First-principles data

Crystal  Symmetry  System  Functional  Remark  Result
CrMn2Al  P4/mmm  -  PBEsol+DMFT  -  max. long-lived d moment (PM state) 0.539 μ_B; maximum short-time (τ = 0) d-shell moment 2.025 μ_B; m*/m$_{band}$ 1.602
monoclinic LaRuPbSi  P2$_{1}$/m  -  PBEsol+DMFT  -  max. long-lived d moment (PM state) 0.077 μ_B; maximum short-time (τ = 0) d-shell moment 1.451 μ_B; m*/m$_{band}$ 1.057
(110) tetragonal RhCo$_{2}$Ni$_{2}$Al$_{5}$ surface  P4/mmm  4.0 Å thick layer  PBEsol+DMFT  -  max. long-lived d moment (PM state) 0.830 μ_B; maximum short-time (τ = 0) d-shell moment 1.521 μ_B; m*/m$_{band}$ 2.463
orthorhombic Cr$_{5}$Al  Cmmm  Si$_\text{Al}$, 1/4 substitution  PBEsol+DMFT  -  max. long-lived d moment (PM state) 1.057 μ_B; maximum short-time (τ = 0) d-shell moment 2.285 μ_B
tetragonal FePtPd$_{2}$  P4/mmm  -  PBEsol+DMFT  -  max. long-lived d moment (PM state) 2.926 μ_B; maximum short-time (τ = 0) d-shell moment 3.055 μ_B
rhombohedral LiRuBi$_{2}$O$_{6}$  R3  V$_\text{Bi}$ (q = 0) (site 1 of 2), calculated in a cell of 30 atoms  PBEsol+DMFT  not the ground state  max. long-lived d moment (PM state) 1.443 μ_B; maximum short-time (τ = 0) d-shell moment 2.099 μ_B
CrAl$_{2}$  -  (001) film, ~12 Å thick, outermost Al replaced by In  PBEsol+DMFT  -  max. long-lived d moment (PM state) 3.290 μ_B; maximum short-time (τ = 0) d-shell moment 3.560 μ_B
Mn3Ir  Pm-3m  (111) surface, 4.1 Å film  PBEsol+DMFT  -  max. long-lived d moment (PM state) 0.775 μ_B; maximum short-time (τ = 0) d-shell moment 2.305 μ_B; m*/m$_{band}$ 1.816
monoclinic CuSeO$_{4}$  C2/c  He$_\text{i}$ (q = 0), calculated in a cell of 36 atoms  PBEsol+DMFT  -  max. long-lived d moment (PM state) 0.857 μ_B; maximum short-time (τ = 0) d-shell moment 0.940 μ_B
FeCo5  P4/mmm  (110) surface, 5.2 Å film  PBEsol+DMFT  -  max. long-lived d moment (PM state) 2.532 μ_B; maximum short-time (τ = 0) d-shell moment 2.756 μ_B
TiRhCoSn  F-43m  Ga substituting for Sn, 1 in 8  PBEsol+DMFT  not the ground state  max. long-lived d moment (PM state) 1.106 μ_B; maximum short-time (τ = 0) d-shell moment 1.607 μ_B
tetragonal SrNi$_{6}$P$_{2}$  P4/mmm  -  PBEsol+DMFT  -  max. long-lived d moment (PM state) 0.445 μ_B; maximum short-time (τ = 0) d-shell moment 1.047 μ_B
Mg4NiO5  C2/m  Fe substituting for Ni, 1 in 5  PBEsol+DMFT  -  max. long-lived d moment (PM state) 3.840 μ_B; maximum short-time (τ = 0) d-shell moment 3.859 μ_B
L12 Fe$_{3}$Ga  -  W$_\text{Ga}$, 1/8 substitution  PBEsol+DMFT  -  max. long-lived d moment (PM state) 1.788 μ_B; maximum short-time (τ = 0) d-shell moment 2.322 μ_B
Ca5VO6  C2/m  -  PBEsol+DMFT  not the ground state  max. long-lived d moment (PM state) 2.936 μ_B; maximum short-time (τ = 0) d-shell moment 3.005 μ_B
tetragonal W$_{2}$MnB$_{2}$  P4/mbm  -  PBEsol+DMFT  not the ground state  max. long-lived d moment (PM state) 1.915 μ_B; maximum short-time (τ = 0) d-shell moment 2.526 μ_B